Computed values

wurtzite GaN (P63mc), Fe on Ga's site next to Ge on Ga's site, charge +1, spin 5/2, about Cs symmetry, nucleus: Fe with 4 N at 1.95 to 2.01 Å, part of the defect and with the most spin by r²SCAN on HSE06 geometries (remark: transition-metal guests' couplings missed their lab check; the orbital term is left out, and may be large) → ⁵⁷Fe isotropic HFC constant -10.8 MHz, ⁵⁷Fe dipolar hyperfine parameter A_dip (A∥ = A_iso + 2A_dip) 0.08 MHz